Compound  Space group  Functional  Remark  Energy of mixing from ZnTe and CdTe in the R3m structure [meV/atom]
ZnCdTe2  Pm  DFT-LDA  doubtful: it includes the strain energy of another functional's geometry  10.58
Zn3CdTe4  P-43m  LAK  doubtful: it includes the strain energy of another functional's geometry  12.78